Computed values

| Compound | Symmetry | System | Method | Mean atomic volume [A^3/atom] |
|---|---|---|---|---|
| Y₃CuAg₂Mg₃ | P-62m | - | DFT-PBEsol | 22.0 |
| In₆AlP₇ | R3m | - | DFT-PBEsol | 24.7 |
| Ti₄InN₂S | P-6m2 | biaxially strained by -2.4% in the (11-20) plane | HSEsol | 12.3 |
| ZrIrCo₄ | F-43m | uniaxial strain ε = +1.5% along [001] | DFT-PBEsol | 12.5 |